First-principles data

[HSE06] tetragonal WO3 (No. 130), [110] axis strained uniaxially by +3% (remark: without LO-TO splitting): highest zone-center phonon = 1092 cm-1
[PBEsol] Pb2CdSnSe4 (No. 160), [0001] axis strained uniaxially by -1.6%: volume = 26.2 Å³/atom
[PBEsol] GaN, -2% equibiaxial strain in (10-10): lowest optical phonon at the zone centre (negative if imaginary) = 132.8 cm⁻¹, mean electronic relative permittivity = 5.723, long-wavelength refractive index (mean over directions) = 2.392 [experimental value: unstrained GaN (P63mc): electronic permittivity 5.47 (from refractive index squared); unstrained GaN (hexagonal, P63mc): refractive index 2.33 (at 1240 nm, at 1 eV)]
[PET-OMat-S (machine-learned potential)] MnGe4SSe4 (R3m) (remark: not the ground state; without LO-TO splitting): highest zone-center phonon = 227 cm-1
[HISS] Sn4MgS5 (No. 166): volume = 23.2 Å³/atom
[r2SCAN] NbPt2 (Immm), +3% shear strain between [100] and [001]: density of states within about 0.2 eV of the Fermi level = 0.524 states/eV per atom, mean Fermi velocity = 6.414 10⁵ m/s, energy relative to the unstrained cell = 3.451 meV/atom, shear stress = 2.350 GPa
[r2SCAN+SOC] ScNbMn2 (No. 123): density of states within about 0.2 eV of the Fermi level = 1.218 states/eV per atom, largest spin moment on one atom = 3.359 μB, largest orbital moment on one atom, in size = 0.018 μB
[SCAN+rVV10] MgTl2SiS4 (No. 121): electron effective mass = 0.29 m_e
[BEEF-vdW] stannite Ag2ZnSnS4, +1% equibiaxial strain in (001) (remark: without LO-TO splitting): highest zone-center phonon = 309 cm-1
[HSE06] CuIn3Sb2S2 (No. 115): formation energy = -0.34 eV/atom
[r2SCAN] Mn2Bi (No. 129) (remark: not the ground state; doubtful): volume = 20.2 Å³/atom
[HSE06+D3] BiSeBr (No. 186): volume = 32.3 Å³/atom
[PET-OMAD-S (machine-learned potential)] Sn7S5Se2 (No. 166), in the Pb7S5Se2 lattice: lowest optical phonon at the zone centre (negative if imaginary) = -76.54 cm⁻¹
[PBEsol] Cs3RbTe2 (No. 115), +0.75% equibiaxial strain in (001): static dielectric constant = 6.3
[PBEsol] PdNiSn4 (P4/mmm), at 2 GPa (remark: without LO-TO splitting): highest zone-center phonon = 183 cm-1
[PET-OMAD-S (machine-learned potential)] TiNbNi2Zn2 (No. 164), at 10 GPa: lowest optical phonon at the zone centre (negative if imaginary) = 94.18 cm⁻¹
[PET-OMat-S (machine-learned potential)] KNaTeBr6 (No. 149): volume = 39.0 Å³/atom
[PBEsol+U+SOC] VGaF6 (No. 148), +1.5% equibiaxial strain in (0001): magnetic moment = 0.25 μB/atom
[LDA] MgIn2Te4 (No. 87): volume = 32.4 Å³/atom
[r2SCAN+rVV10] Ge2SSe3 (P-1): lowest optical phonon at the zone centre (negative if imaginary) = 82.18 cm⁻¹
[PET-OMat-S (machine-learned potential)] Ga7P2As2Sb3 (R3m): shear modulus (Hill average) = 33.02 GPa, Young's modulus (Hill average) = 82.24 GPa, elastic constant C11 = 101.4 GPa, elastic constant C12 = 32.21 GPa, elastic constant C13 = 25.71 GPa, elastic constant C33 = 114.6 GPa
[SG4] Sr2AgMg (No. 123), in the Sr2AgZn lattice: density of states within about 0.2 eV of the Fermi level = 0.906 states/eV per atom
[PET-OMat-S (machine-learned potential)] Cu5Si (R32): formation energy = -0.05 eV/atom
[r2SCAN] K6Au2Se3S (R3) (remark: doubtful): hole mass (harmonic mean over directions) = 2.666 m_e
[r2SCAN] Lu2Sn2O7 (No. 227): static dielectric constant = 20.9
[r2SCAN] CdZnS2 (No. 31), in the CdZnSe2 lattice: computed smallest direct gap = 1.550 eV
[r2SCAN+rVV10] SO3 (No. 14), +1.5% equibiaxial strain in (001): energy relative to the unstrained cell = 0.918 meV/atom, mean in-plane stress, positive in tension = 0.731 GPa
[PBEsol] SrTeF6 (No. 225), in the CaTeF6 lattice: computed smallest direct gap = 4.339 eV
[PBEsol] Pb2ZnSnTe4 (No. 160): density of states within about 0.2 eV of the Fermi level = 0.132 states/eV per atom
[MACE-MPA-0 (machine-learned potential)] HgBiOTe (No. 67), at 1.5 GPa: volume = 23.4 Å³/atom
[HSE06] MgHg2Zn2Te5 (No. 44): volume = 32.4 Å³/atom
[HSEsol+SOC] Cs2K2Cu3Ag (No. 25): density of states within about 0.4 eV of the Fermi level = 0.311 states/eV per atom, energy of mixing from Cs4Cu3Ag and K4Cu3Ag in the Pmm2 structure = 13.34 meV/atom